Simulation summary

[PBEsol] TaInN2 in P3m1 (remark: doubtful: the cell is unstable against strain in DFT): elastic constant C11 = 174.9 GPa, elastic constant C12 = 68.38 GPa, elastic constant C13 = 6.06 GPa, elastic constant C33 = 21.68 GPa, elastic constant C44 = -6.04 GPa
[r²SCAN] fluorite-type AuIn2, -1% (001) biaxial strain (remark: doubtful): energy relative to the unstrained cell = 0.854 meV/atom